According to HSE12, MgPt5Pd2 (space group I4/mmm) has an electronic density of states near the Fermi level (within about 0.2 eV) of 0.604 states/eV per atom. At the SevenNet-0 (machine-learned potential) level, BCo6Sn2 (space group Fm-3m) shows a vL (polycrystal) of 5.378 km s⁻¹, a polycrystalline transverse sound velocity of 2.363 km s⁻¹ and an elastic-constant Debye temperature TD of 345.6 K. According to PBEsol, the (100) face of Al4As4GaSb (space group I-4m2) (8.2-Å-thick slab) has a specific surface energy of 0.72 J/m². According to r²SCAN, a (110) film of Cs2LiFeCl6 (about 14 Å thick, with Br for the outermost Cl) has an EA of 5.76 eV. At the r2SCAN+SOC level, HfMoSi (space group Pnma) (remark: doubtful: it includes the strain energy of another functional's geometry) shows a formation energy of -0.74 eV/atom. According to HSE06, the (0001) face of Cu3Pt (space group P63/mmc) (10.6-Å-thick slab) (remark: doubtful: it includes the strain energy of another functional's geometry) has a specific surface energy of 1.41 J/m². According to r2SCAN+rVV10, the S(O) defect in FHHgO (space group P212121) (1/8 substitution) has a substitutional energy of 1.15 eV. At the PBEsol level, Cd2MgS5Zn2 (space group Cm) shows an atomic volume of 21.9 Å3/atom. At the r²SCAN level, Ni substituting for Cu in AuCuGa2O4 (space group P-6m2) (1 in 4) shows a cell spin magnetic moment of 1 μB and a largest local magnetic moment (spin contribution) of 0.703 μB. At the HSE06 level, a (110) film of PbZrF6 (about 9 Å thick, with Cl for the outermost F) shows an EA of 3.15 eV. According to MS-B86bl, the (001) face of MoSiZr (space group Pnma) (8.2-Å-thick slab) has a vacuum work function of 3.93 eV. At the r²SCAN level, the Ge(Al) defect (12-fold site) in Al5PtTi (space group P4/mmm) (1/20 substitution) shows a substitutional energy of 0.77 eV. According to r²SCAN, the (010) face of Cu5Pd6V (space group Cmmm) (11.7-Å-thick slab) has a specific surface energy of 1.64 J/m². At the HSE06 level, the Li(Fe) defect in AlCo2Fe (space group Fm-3m) (1/8 substitution) (remark: doubtful) shows a substitutional energy of 1.71 eV. According to r2SCAN+rVV10, a 2D form of Bi2SSe2 (space group R3m) (1-layer) (remark: doubtful) has an EA of 5.25 eV. According to WC, F18Ge2SnSr3 (space group Immm) (remark: doubtful: it includes the strain energy of another functional's geometry) has a formation energy of -3.02 eV/atom. According to HSE06, Ti2PtPdGa2 (space group P-6m2) (remark: doubtful: it includes the strain energy of another functional's geometry) has a formation energy of -0.85 eV/atom. According to WC, the neutral V(Ag) defect in a sheet of Ag2Br6Ru (cell size N_atoms = 36) has a cell spin magnetic moment of 9 μB and a largest local magnetic moment (spin contribution) of 1.162 μB. According to PBEsol, Hf2PtSi2 (space group P4/mbm) has a single-crystal elastic constant C33 of 245.5 GPa, a single-crystal elastic constant C44 of 124.7 GPa, a ν (Hill average) of 0.278, a vL (polycrystal) of 5.014 km s⁻¹, a polycrystalline transverse sound velocity of 2.782 km s⁻¹ and an elastic-constant Debye temperature TD of 365.2 K. According to r²SCAN, the (001) face of Co4MgSn6 (space group I-42m) (14.0-Å-thick slab) has an average nearest-neighbor distance of 2.566 Å, a film thickness measured between the outermost atomic centers of 13.64 Å and a minimum interatomic distance of 2.437 Å. According to PBEsol, NiY8 (space group P-62m) has a formation energy of -0.09 eV/atom. According to PBEsol, As2CsCu2Rb3 (space group Pm) has a formation energy of -0.29 eV/atom. According to PBEsol, Co5MoTiW (space group Amm2) has an atomic volume of 11.9 Å3/atom. At the PBEsol level, a neutral In interstitial in Y3AgIn5 (space group P31m) (27-atom cell) shows an electronic density of states near the Fermi level (within about 0.4 eV) of 0.494 states/eV per atom. At the r²SCAN level, substitutional vanadium on the W site in ω-B2W (1/16 substitution) shows an electronic density of states near the Fermi level (within about 0.4 eV) of 0.256 states/eV per atom. According to PET-OMat-S (machine-learned potential), Mg4Ru2AlIn (space group C2/m) has a polycrystalline shear modulus in the Voigt-Reuss-Hill approximation of 30.36 GPa, an E_Hill of 80.80 GPa, a highest zone-center phonon frequency of the computed cell of 335.1 1/cm, a mixing energy relative to Mg2RuIn and Mg2RuAl in the P63/mmc structure of 0.929 meV atom⁻¹, a ν (Hill average) of 0.331 and a vL (polycrystal) of 4.959 km s⁻¹. According to r²SCAN, the neutral P(i) defect in BaPPd (space group P213) (pure-element reservoirs, 24-atom supercell) has a defect formation enthalpy ΔHf of 1.43 eV. According to HSE06, the Na(Li) defect in FLiO4SiSr2 (space group P21/m) (1/4 substitution) has a computed widest gap in the density of states around EF of 6.505 eV and a computed highest occupied to lowest unoccupied eigenvalue gap of 6.505 eV. According to v2-sregTM, the (11-20) face of GeRh2SiZn4 (space group P-6m2) (10.2-Å-thick slab) has a vacuum work function of 4.77 eV. According to r2SCAN+SOC, the Pb(Si) defect (site 5 of 5) in GeSi5Sn4 (space group C2) (1/15 substitution) (remark: doubtful: it includes the strain energy of another functional's geometry) has a substitutional energy of 0.37 eV. At the optB88-vdW level, the neutral C(i) defect in Ga3PdSc4 (space group Pmm2) (cell size N_atoms = 32) shows an electronic density of states near the Fermi level (within about 0.4 eV) of 0.735 states/eV per atom. According to MACE-MPA-0 (machine-learned potential), Ca8Mg5Zn (space group Cmmm) has a formation energy of -0.06 eV/atom.